Simulation summary

[r2SCAN] intermetallic Ag4Al3 in C2/m, #12: N(E_F) = 0.28 per eV per atom
[r2SCAN] intermetallic ScNiAl4 in Pmma, #51: N(E_F) = 0.57 per eV per atom
[r2SCAN] intermetallic Ni5CuAl6 in Cmmm, #65: N(E_F) = 0.33 per eV per atom
[r2SCAN] CoNiP (cobalt nickel phosphide) in F-43m, #216: N(E_F) = 0.41 per eV per atom
[r2SCAN] Au4GaSn in C2/m: N(E_F) = 0.29 per eV per atom
[r2SCAN] NbVPd4 in C2/m: N(E_F) = 0.51 per eV per atom
[r2SCAN] intermetallic CaPt2Zn in R-3m, #166: N(E_F) = 0.33 per eV per atom
[r2SCAN] intermetallic LaSc2MgCu4 in R-3m, #166: N(E_F) = 0.65 per eV per atom
[r2SCAN] intermetallic Fe2Pt3Cu2 in Cmmm, #65: N(E_F) = 0.55 per eV per atom
[r²SCAN+U+rVV10] Ca4Cu3Am2O8Cl4 in I4/mmm: N(E_F) = 0.21 per eV per atom
[r2SCAN] intermetallic LaYCu4 in Immm, #71: N(E_F) = 0.54 per eV per atom
[r2SCAN] Y2Pd4CuAs3 (yttrium palladium copper arsenide) in P-4m2, #115: N(E_F) = 0.41 per eV per atom